Calculated properties

r²SCAN gives the (100) surface of LaRhGeO (P4/nmm) (10.3 Å film) a density of states within about 0.2 eV of the Fermi level of 0.239 states/eV per atom.

GGA-PBEsol gives the V2CSn MAX phase (11-20) surface (4.6-Å-thick slab) a density of states within about 0.2 eV of the Fermi level of 1.065 states/eV per atom.

HSE gives the GaAuPd2Sc4 (10-10) surface (R-3m) (6.7-Å-thick slab) a density of states within about 0.2 eV of the Fermi level of 0.458 states/eV per atom.

LDA predicts that Ni5Ta (Cmmm) has a density of states within about 0.2 eV of the Fermi level of 0.785 states/eV per atom.

mBEEF predicts that the InFeHf2 (110) surface (P4/mmm) (8.6-Å-thick slab) has a density of states within about 0.2 eV of the Fermi level of 0.839 states/eV per atom.

r²SCAN gives the (100) surface of Ti4Co (I4/m) (10.5 Å film) a density of states within about 0.2 eV of the Fermi level of 1.099 states/eV per atom.

r²SCAN predicts that the Ga3V5 (100) surface (I-4m2) (9.1-Å-thick slab) has a density of states within about 0.2 eV of the Fermi level of 0.793 states/eV per atom.

r²SCAN+SOC predicts that the Pd4WV (110) surface (P4/mmm) (7.7-Å-thick slab) has a density of states within about 0.2 eV of the Fermi level of 0.921 states/eV per atom.

MS-PBEl gives the (001) surface of HfTi2Sb (Cmcm) (5.9 Å film) a density of states within about 0.2 eV of the Fermi level of 1.344 states/eV per atom.

GGA-PBEsol predicts that the Ni3Mg2P (10-10) surface (P6_3/mmc) (4.2-Å-thick slab) has a density of states within about 0.2 eV of the Fermi level of 0.731 states/eV per atom.

GGA-PBEsol gives the TaCs2I6 (111) surface (Fm-3m) (6.6-Å-thick slab) a density of states within about 0.2 eV of the Fermi level of 1.068 states/eV per atom.

HISS predicts that the MnV10 (001) surface (C2/m) (9.7-Å-thick slab) has a density of states within about 0.2 eV of the Fermi level of 0.750 states/eV per atom.